Computed values

| crystal | system | theory | remark | result |
|---|---|---|---|---|
| V_O–N complex near the a-Al2O3/a-InGaZn4O7 interface | a-Al2O3 side of interface 1, d = 0.1 Å | HSE | one site in one model; this method missed its lab check | isotropic HFCC (14N) of the atom with the largest spin population, charge state +2 37.3 MHz |
| defect complex of N_O and H near the interface of amorphous Al2O3 on amorphous InGaZnO4 | a-InGaZnO4 side of interface 1, d = 2.5 Å | HSE | one site in one model; the passivant doesn't stay bonded at the defect; this method missed its lab check | isotropic HFCC (14N) of the atom with the largest spin population, charge state +4 32.6 MHz |
| threefold-coordinated N with a dangling bond (bonded to three Ga) near Si3N4/GaN interfaces on polar GaN faces | depth 1.0 Å in the GaN, N-polar (000-1) face against Si3N4, interface 2 | HSE | one site in one model; this method missed its lab check | isotropic HFCC (14N) of the atom with the largest spin population, charge state 0 39.2 MHz |
| V_O–N complex near the a-Al2O3/a-InGa3Zn2O8 interface | a-InGa3Zn2O8 side of interface 1, d = 1.1 Å | HSE | one site in one model; this method missed its lab check | isotropic HFCC (14N) of the atom with the largest spin population, charge state 0 32.7 MHz |
| near-interface O vacancy with added NH, for a-SiO2 on a-InGaZnO4 | a-InGaZnO4 side of interface 1, d = 0.8 Å | HSE | one site in one model; this method missed its lab check | isotropic HFCC (14N) of the atom with the largest spin population, charge state +1 31.7 MHz |
| C dangling bond (backed by three Si) with added NH2 near the interface of SiO2 on the polar faces of 4H-SiC | in the 4H-SiC, 0.9 Å away from interface 2 with SiO2, C face (000-1) | HSE | one site in one model; this method missed its lab check | isotropic HFCC (14N) of the atom with the largest spin population, charge state +1 27.1 MHz |
| N on O's site with added H near the interface of amorphous HfO2 on amorphous InGaZn4O7 | 2.7 Å into the amorphous InGaZn4O7 from interface 1 | HSE | one site in one model; the passivant doesn't stay bonded at the defect; its depth differs with its charge; this method missed its lab check | isotropic HFCC (14N) of the atom with the largest spin population, charge state +3 38.0 MHz |
| an O vacancy with added N near the interface of amorphous Al2O3 on bixbyite In2O3(001) | 0.1 Å into the amorphous Al2O3 from interface 1 | HSE | one site in one model; this method missed its lab check | isotropic HFCC (14N) of the atom with the largest spin population, charge state 0 18.7 MHz |
| near-interface O vacancy with added NH, for a-HfO2 on a-In3GaZn2O8 | a-In3GaZn2O8 side of interface 1, d = 0.5 Å | HSE | one site in one model; the passivant doesn't stay bonded at the defect; this method missed its lab check | isotropic HFCC (14N) of the atom with the largest spin population, charge state +3 27.5 MHz |